First-principles data

Cl-terminated Si(100)-(2×1) (one Cl per dimer atom), etch step (*Si)2(*SiCl)Si• + HF(g) → (*Si)2(*SiCl)SiF + H(g) (the dangling bond taking F from HF), 1.18 nm² supercell; RPBE//r2SCAN+rVV10 (remark: not checked against measurements); ΔE_rxn with reactants and products at infinite separation 0.44 eV
O interstitial in amorphous InGaZnO4, at a site where it rests at charge 0 as a peroxide ion, with O bonded to Ga at 1.96 Å, Zn at 2.07 Å, In at 2.38 Å, and O bonded to Ga at 2.05 Å, Ga at 2.12 Å, In at 2.38 Å; r2SCAN (remark: a learned potential made the glass; not checked against measurements, and a related check on crystals missed; one site in one model; includes a lasting rearrangement of the glass); transition level ε(0/-2) measured from the VBM 0.62 eV
electron-attachment-induced cleavage of vapor-phase SnFI3 into neutral SnFI2 and the atomic iodine anion; ωB97M-V//ωB97X-D3(BJ) (remark: not checked against measurements); thermochemical threshold at 0 K -0.68 eV
amorphous SiO2 with 4.1 OH/nm², reaction O-H* + Ru(EtCp)(dmpd) → O-Ru(EtCp)* + Hdmpd (Ru(EtCp)(dmpd) = (2,4-dimethylpentadienyl)(ethylcyclopentadienyl)ruthenium), supercell area 1.45 nm², p_gas = 10 Pa; transition-state theory on rev-vdW-DF2//r2SCAN+rVV10 (remark: not checked against measurements; one patch of a glass that a learned potential made; the slab has a lower form); Arrhenius activation energy of the gaseous product's desorption step, 250 °C 1.70 eV; log10 of the desorption rate constant of the gaseous product in s⁻¹ at 250 °C 3.3
the gas-phase dissociation TiMeF2⁺ → TiMeF + F⁺; ωB97M-V//ωB97X-D3(BJ) (remark: not checked against measurements); dissociation energy at 0 K 15.40 eV
bare monoclinic HfO2(-111), O atom (in C2H3O2; bonded to C, and to Hf of the surface; one of 2 alike) of reacted acetic acid (split into C2H3O2 (on Hf) and H (on O)), coverage 0.76 per nm²; HSE06 ΔSCF on r2SCAN+rVV10 geometries (remark: not checked against measurements; other products may be lower); O 1s binding energy minus that of O bonded to C in gaseous AcOH -0.94 eV
Si2CN4 (Aea2), interstitial F; r2SCAN (remark: the guest may have taken a host atom's site); net atomic charge of F from Bader analysis, defect charge state 0 -0.88 e
bare (0001) face of ruthenium, reaction Hf(NMe2)4 → Hf(NMe2)3* + NMe2* (Hf(NMe2)4 = tetrakis(dimethylamido)hafnium) at a full inhibitor layer of butanal (bound by butanal → C4H7O* + ½ H2; 3.8 per nm²), less one molecule per cell,, supercell area 1.57 nm², p_gas = 10 Pa; transition-state theory on optB88-vdW//r2SCAN+rVV10 (remark: not checked against measurements; a higher saddle may lie on the way; the inhibitors move aside, over an unknown barrier; the product can fall back, so it assumes a further step that takes 1 s; with estimated vibrations); log10 of the net rate per site in s⁻¹ at 150 °C, ignoring competing reactions 2.6; log10 of the net rate per site in s⁻¹ at 250 °C, ignoring competing reactions -1.7; log10 of the net rate per site in s⁻¹ at 350 °C, ignoring competing reactions -4.6
gaseous Te(NEtMe)2; PBE0-D3(BJ); electric dipole moment 1.35 D; E_HOMO -5.90 eV; theoretical HOMO–LUMO gap 5.56 eV; zero-point vibrational energy (ZPVE) 579.5 kJ/mol; S°_298 470 J/(mol K); harmonic frequency of the strongest IR band 2999 cm⁻¹
NiCp2 adsorbed on bare α-Al2O3(0001), adsorbed without dissociation, 0.73/nm²; r2SCAN+rVV10 (remark: partly dissociated, with a bond stretched by over 18%); shortest bond from adsorbate C to surface Al 2.10 Å; shortest bond from adsorbate Ni to surface O 2.00 Å; largest change in Ni–C bond distance upon adsorption 2.090 Å; largest adsorption-induced change in C-C bond length 0.038 Å
InP, B_P; DD-RSH-CAM; zero-phonon line (ZPL) for electron capture at q = -1 0.79 eV; reorganisation energy λ for electron capture by a centre of charge -1 0.20 eV; mean energy of the phonons coupled to electron capture by a center of charge -1 35 meV; lower bound on the Huang–Rhys factor S for electron capture in charge state -1 5.8; configuration-coordinate crossing-point barrier for electron capture by the -1 charge state 0.42 eV; luminescence band maximum for radiative capture of an electron by the defect with charge -1 0.58 eV
reaction N2H4* → 2 NH2* on Mo(110) precovered with 1.1 PhEt per nm², 1.75 nm² cell, PhEt: ethylbenzene; harmonic transition-state theory on RPBE//rev-vdW-DF2 (remark: any barrier to entering the layer is left out); log10 of the reactive uptake coefficient at 300 °C, excluding site blocking by the layer -0.4